Computed values

Compound & Space group & System & Theory & Remark & Result \\
\hline
amorphous oxide with a metal composition of In:Ga:Zn = 4:2:3 & - & In atom (neighbours O at 2.11, 2.13, 2.14 and 2.22 Å; nearest metal Ga at 3.14 Å; 1.69 Å from the defect) with the most spin in its sphere at an O vacancy with one H 3.5 Å away (charge 0; as H on metal; the missing O was bonded to 1 In, 1 Ga and 2 Zn; the metals nearest to the vacant site are In at 1.7 Å, In at 2.2 Å, In at 2.3 Å, Zn at 2.9 Å and Ga at 3.4 Å) & r2SCAN & not checked against measurements; a learned potential made the glass; this method's Ga and In couplings were 30 to 70% too small in two measured radicals; the isotropic part lacks core polarization; this form is never the stable one in HSE06 & isotropic ¹¹⁵In hyperfine coupling 2253 MHz; principal ¹¹⁵In hyperfine value (smallest in size) 2171 MHz; principal ¹¹⁵In hyperfine value (middle in size) 2174 MHz; principal ¹¹⁵In hyperfine value (largest in size) 2415 MHz \\
aqueous cleavage of the Hf-O bond of Hf(OH)3-OY(OH)2(H2O) (a cluster model of doped or mixed HfO2) by F⁻ & - & explicit solvation by 3 further H2O, 1 mol dm⁻³ etchant, mechanism in which the metal first coordinates the new ligand & ωB97M-V/C-PCM//B3LYP-D4 & this method missed its lab check; the change with temperature is unreliable; the metal has fewer neighbors than in many solids, so may react far more easily than its film; the metal may hold too few waters; ωB97M-V's barriers on metals are below measured ones; forms with a further bridge, which can be much lower, were left out & log10 of the Eyring rate per bond in s⁻¹ (80 °C, 1 mol/L of etchant) 5.6 \\
reaction Ir(MeCp)(chd)* → Ir(cyclo[CH2CHCHCHCHCH])(MeCp)* + H* on Ir(211) precovered with 7.7 NH per nm² & - & 1.82 nm² cell, chd: 1,3-cyclohexadiene & r2SCAN+rVV10//rev-vdW-DF2 & the same calculation in rev-vdW-DF2 missed its lab check on clean surfaces' barriers; an adsorbate's ring lies on the surface, and has nearly left its metal; the barrier may be far too high, as the path may not begin at the reactant's lowest pose; the barrier may be too low, as DFT didn't follow the whole path; DFT didn't follow the whole path & activation barrier from the adsorbed reactant 1.80 eV \\
bare anatase TiO2(001) & - & etch step Cl2(g) → Cl (on 1 O and 1 Ti) + Cl (on 1 Ti), with the surface's Ti-O parted (Cl2 breaking its Cl-Cl bond), 1.28 nm² cell & rev-vdW-DF2//r2SCAN+rVV10 & not checked against measurements; a higher saddle may lie on the way; a lower path may exist; the saddle covers only a later part of the step; the surface is metastable, as it has a lower form & activation barrier (from the start of the path) 0.04 eV; transition-state energy (relative to the separated reactants) -0.75 eV \\
α-cristobalite SiO2(101) with 4.9 single silanols per nm² & - & band of the bend of OH bonded to Si (mixed with the Si-O stretch of OH bonded to Si; motion of the slab's own bonds; 6 modes per cell) at the reacting site after the step O-SiMe3* + WF6 → O-WF5* + SiMe3F (earlier: SiMe3(NMe2) binds at O-H and loses NMe2 as HNMe2), 1.6 nm² cell & r2SCAN+rVV10 & such values missed their lab check in r2SCAN+rVV10; the product may have lower forms & harmonic wavenumber of the band's lowest mode 853 cm-1; harmonic wavenumber of the band's highest mode 901 cm-1; harmonic wavenumber (as seen by a field normal to the surface) 900 cm-1; harmonic wavenumber (as seen by a field parallel to the surface) 874 cm-1 \\
solid HgI2 & - & layered structure, space group P42/nmc, 8 formula units per primitive cell & PBE0-D4//rev-vdW-DF2 & the same calculation in rev-vdW-DF2 missed its lab check on differences between like compounds; melting and decomposition are ignored & log10 of the vapor pressure in Pa (25 °C) -4.0; log10 of the vapor pressure in Pa (100 °C) -0.6; log10 of the vapor pressure in Pa (150 °C) 1.0; log10 of the vapor pressure in Pa (200 °C) 2.2; sublimation temperature at a vapor pressure of 1 Torr 470 K \\
low-density a-InGaZnO$_{4}$ model with ρ = 5.24 g·cm⁻³ & - & O atom (neighbours Ga at 1.81 Å (which has 4 O), Ga at 1.84 Å (4 O), Zn at 2.01 Å (4 O)), non-defective cell, melt-quench realization 8, spectrum broadened by 1 eV, photon energies calibrated using the experimental ZnO peak & r2SCAN with half a core hole & such values missed their lab check; a learned potential made the glass & onset of the O K-edge absorption (where the cross-section reaches 0.25 Mb) 533.07 eV; centroid of the O K-edge absorption (over 528 to 548 eV) 539.26 eV; peak energy of the O K-edge absorption (1st of 3 peaks) 535.3 eV; peak energy of the O K-edge absorption (2nd of 3 peaks) 536.9 eV; peak energy of the O K-edge absorption (3rd of 3 peaks) 546.1 eV \\
gas-phase dissociation triaz → (CH3)2CHNNN + iPr & - & parent molecule: the neutral radical of the 1,3-diisopropyltriazenido ligand & CCSD(T)//ωB97X-D3(BJ) & not checked against measurements & bond dissociation energy at 0 K 0.62 eV \\
InN (000-1) face covered with adsorbed hydrogen & - & reaction SiH2(g) + H* → SiH3* (insertion in a surface bond) at a surface N atom, 0.75 ML H coverage, 1.30 nm² surface cell & transition-state theory on HSE06-D3(BJ)//r2SCAN+rVV10 & not checked against measurements; a higher saddle may lie on the way; a lower path may exist & log10 of the rate constant of crossing the barrier in s⁻¹ (from the adsorbed state, 400 °C) -12.9; log10 of the rate constant of crossing the barrier in s⁻¹ (from the adsorbed state, 550 °C) -8.1; log10 of the rate constant of crossing the barrier in s⁻¹ (from the adsorbed state, 700 °C) -4.7 \\
ceria (CeO2) & Fm-3m & Re on Ce's site & r2SCAN & the spin is unsure & unpaired electrons (charge +3) 0.0; unpaired electrons (charge +2) 1; unpaired electrons (charge +1) 2 \\
germanium (Ge) & - & complex formed by a vacancy and a substitutional P impurity, spin state with total moment 1 μB for defect charge -2 and 0 μB for defect charge -3 & DD-r2SCAN & less sure for a partly filled level; such values missed their lab check & relaxation energy (charge -2, from the geometry of charge -3) 0.05 eV; Huang Rhys factor (charge -2, from the geometry of charge -3) 3.6; effective phonon energy (charge -2, along the -2/-3 configuration coordinate) 13 meV; relaxation energy (charge -3, from the geometry of charge -2) 0.05 eV; Huang Rhys factor (charge -3, from the geometry of charge -2) 3.9; effective phonon energy (charge -3, along the -2/-3 configuration coordinate) 14 meV \\
tetragonal P42/nmc phase of ZrO$_{2}$ in which aluminum replaces 6.25% of the cations, filling consecutive cation planes normal to the polar phase's b axis one at a time, and 1.56% of the oxygen atoms are removed for charge balance & - & Zr$_{30}$Al$_{2}$O$_{63}$ periodic cell, no epitaxial constraint, relaxed lattice & LDA & the same calculation in r2SCAN+rVV10 missed its lab check & energy relative to the polar Pca21 phase -44.9 meV per formula unit \\
glassy Ga$_{2}$O$_{3}$ & - & one Kr atom, at one cell's bottleneck, in a ring of 6 Ga and 6 O atoms, centred 1.23 Å from the nearest atom of the undisturbed glass, closest contact Kr to O 2.53 Å & r2SCAN on r2SCAN+rVV10 geometries & not checked against measurements; a learned potential made the glass; bonds of the glass change; a lower path may be missing & barrier to permeation (highest point of the easiest path through the glass, relative to the free gas) 5.95 eV; barrier to diffusion (highest point of the easiest path through the glass, relative to the lowest site) 4.05 eV \\
interstitial H in amorphous In-Hf-Zn oxide (In:Hf:Zn = 3:1:2) & - & 145-atom sample no. 4, Fermi level at the conduction band minimum, against ½H2 & HSE06 & a learned potential made the glass; not checked against measurements; includes a lasting rearrangement of the glass & formation energy at the most stable site (charge -1, as a hydroxyl beside two trapped electrons) -0.03 eV \\
hafnium dioxide (HfO$_{2}$) & Pca2$_{1}$, orthorhombic & complex formed by a substitutional Si impurity at the Hf site and a substitutional Si impurity at the Hf site, charge -1, spin 1/2, about C1 symmetry, nucleus: Si with 6 O at 1.79 to 1.87 Å, part of the defect, 3.12 Å from the atom with the most spin & r2SCAN on HSE06 geometries & this charge is never the stable one; the electron may be partly the host's own & net spin on the atom (in its Voronoi cell) 0.011 electrons \\
W at the coincidence interface of Cu(111) with Ta-terminated trigonal Ta2N(0001) & - & one solute atom per 0.72 nm², matched at 13:9 surface cells, rotated by 13.9°, Ta2N strained by -1.2% and -1.2% & r2SCAN & not checked against measurements; an idealized interface, with no sites tried inside the Ta2N; the conductor would break within itself first & free-surface segregation energy from a substitutional site in bulk Cu (negative if bound) (solute on the Ta2N fracture surface) -0.48 eV \\
amorphous Ga-Zn mixed oxide with a molar Ga-to-Zn ratio of 1:2 & - & O atom (bonded to 1 Ga and 2 Zn; 3.08 Å from the defect) at an O vacancy holding one H (charge +1; as H on metal; the missing O was bonded to 1 Ga and 3 Zn; nearest metals Zn at 1.8 Å, Zn at 1.9 Å, Zn at 2.8 Å, Ga at 3.0 Å and Zn at 3.2 Å) & r2SCAN & such values missed their lab check; a learned potential made the glass; includes a lasting rearrangement of the glass; the sign means little, as η is near 1 & quadrupole coupling C_Q of ¹⁷O 3.91 MHz; field-gradient asymmetry η 0.90 \\
gallium(III) nitride (GaN) & - & complex formed by a substitutional Mn impurity at the Ga site and a substitutional Al impurity at the Ga site, charge +1, spin 3/2, about C1 symmetry, nucleus: Mn with 4 N at 1.87 to 1.93 Å, part of the defect and with the most spin & HSE06 & transition-metal guests' couplings missed their lab check; the orbital term is left out, and may be large & principal ⁵⁵Mn hyperfine value (smallest in size) -46.2 MHz; principal ⁵⁵Mn hyperfine value (middle in size) -71.3 MHz; principal ⁵⁵Mn hyperfine value (largest in size) -140 MHz; core-polarization part of the isotropic ⁵⁵Mn hyperfine coupling -257 MHz \\
zincblende SiGe & - & complex formed by the H interstitial and a substitutional Sn impurity at the Ge site, ordered alloy, q = 0, S = 1/2, approximately C_3v symmetry & PBEsol on HSE06 geometries & this charge is never the stable one; sensitive to the k-mesh & net spin on all the Ge atoms 0.39 electrons; net spin on all the H atoms 0.02 electrons; net spin on all the Si atoms 0.47 electrons; net spin on all the Sn atoms 0.12 electrons \\
pristine MgO(100) surface & - & reaction WF6 → WF5* + F* (dissociative adsorption), surface supercell of 1.41 nm² & HSE06-D3(BJ)//r2SCAN+rVV10 & not checked against measurements & adsorption energy before reaction (negative if bound) -2.35 eV; reaction energy (from the separated reactants to the product) -3.33 eV; reaction energy (from the separated reactants to the product, at the best site found) -3.84 eV \\
clean Ru(0001) & - & band of the C-H stretch of CH bonded to two C, Pt and Ru (4 modes per cell) at the reacting site after the step Pt(MeCp)Me3 → C9H15Pt* + H* (Pt(MeCp)Me3 dissociates at a C-H bond of the ring's methyl), simulation cell of 1.0 nm² & rev-vdW-DF2 & the product may have lower forms & mean length of the stretching bonds 1.093 Å \\
hydroxyl-terminated α-Al$_{2}$O$_{3}$(0001) (15.3 μ-OH/nm²) & - & band of the Al-O stretch of OH bonded to two Al and Zn (one mode per cell) at the reacting site after the step O-SiMe3* + ZnEt2 → O-ZnEt* + SiMe3Et (earlier: SiMe3(NMe2) binds at O-H and loses NMe2 as HNMe2), simulation cell of 1.4 nm² & r2SCAN+rVV10 & the product may have lower forms & mean length of the stretching bonds 1.821 Å; Cartesian force constant between the bond's two atoms (along the bond) 9.9 eV/Å² \\
amorphous Ga-Zn mixed oxide with a molar Ga-to-Zn ratio of 5:1 & - & metal with a share of the trapped electrons at interstitial H (charge -1; with two electrons trapped on metals) & HSE06 ΔSCF on r2SCAN geometries & not checked against measurements; a learned potential made the glass; some sites may ionize in a larger cell; some sites aren't minima in HSE06; most sites include a lasting rearrangement of the glass & scatter (1σ) of the core-level Ga 2p binding-energy shift (over 57 sites where that is Ga) 0.31 eV \\
aluminium nitride (AlN) & - & substitutional Ta impurity at the Al site, charge 0, spin 1, about C3v symmetry, nucleus: N with 4 Al at 1.92 to 1.97 Å and 1 Ta at 2.65 Å, 2.65 Å from the atom with the most spin & r2SCAN on HSE06 geometries & - & quadrupole coupling eQVzz/h of ¹⁴N 0.99 MHz; net spin on the atom (in its Voronoi cell) 0.044 electrons \\